Calculated properties

crystal  case  functional  remark  quadrupole coupling C_Q of ¹⁷O [MHz]  field-gradient asymmetry η
amorphous InGaZnO4 (cooled at 270 K/ps)  O atom (bonded to 2 In and 1 Zn; to 2 In and 2 Zn without the defect; 3.19 Å from the defect) at interstitial H (charge -1; as H on metal; nearest metals Zn at 1.6 Å, In at 1.8 Å, Zn at 3.0 Å, Ga at 3.2 Å and In at 3.3 Å)  r²SCAN  such values missed their lab check; a learned potential made the glass; usually not the lowest form at this charge; includes a lasting rearrangement of the glass  4.18  0.68